| compound | method | remark | result |
|---|---|---|---|
| Pnma SrY2O4(100)/P42/mnm MgF2(110) stack | r2SCAN+rVV10 with HSE06 band edges | - | valence-band edge of SrY2O4 above that of MgF2 4.90 eV; conduction-band edge of SrY2O4 above that of MgF2 0.57 eV |
| R-3 BaSnF6(01-12)/P2/c ScNbO4(110) stack | r2SCAN+rVV10 with HSE06 band edges | - | valence-band edge of BaSnF6 above that of ScNbO4 -3.30 eV; conduction-band edge of BaSnF6 above that of ScNbO4 -0.69 eV |
| I-42d AgAlSe2(110) on I-42d MgSiAs2(110) | r2SCAN+rVV10 with HSE06 band edges | not checked against measurements | valence-band edge of AgAlSe2 above that of MgSiAs2 -0.64 eV; conduction-band edge of AgAlSe2 above that of MgSiAs2 -0.09 eV |
| C2/m Al2O3(100) on Pa-3 RuS2(100) | r2SCAN+rVV10 with HSE06 band edges | - | valence-band edge of Al2O3 above that of RuS2 -1.58 eV; conduction-band edge of Al2O3 above that of RuS2 3.31 eV |
| P63/mmc MgMoN2(0001) on I-42m Zr3GeO8(101) | r2SCAN+rVV10 with HSE06 band edges | - | valence-band edge of MgMoN2 above that of Zr3GeO8 4.42 eV; conduction-band edge of MgMoN2 above that of Zr3GeO8 -0.02 eV |
| P-4m2 AlInAs2(100) [zincblende (110)]/F-43m CuBr(110) stack | r2SCAN+rVV10 with HSE06 band edges | not checked against measurements | valence-band edge of AlInAs2 above that of CuBr 0.79 eV; conduction-band edge of AlInAs2 above that of CuBr 0.01 eV |
| F-43m ZnS(110)/P-4m2 Ga2AsP(100) [zincblende (110)] stack | r2SCAN+rVV10 with HSE06 band edges | not checked against measurements | valence-band edge of ZnS above that of Ga2AsP -1.37 eV; conduction-band edge of ZnS above that of Ga2AsP 0.27 eV |
| P63/mmc Mg3BN3(10-10)/P42/nmc HfO2(100) stack | r2SCAN+rVV10 with HSE06 band edges | - | valence-band edge of Mg3BN3 above that of HfO2 1.97 eV; conduction-band edge of Mg3BN3 above that of HfO2 -1.76 eV |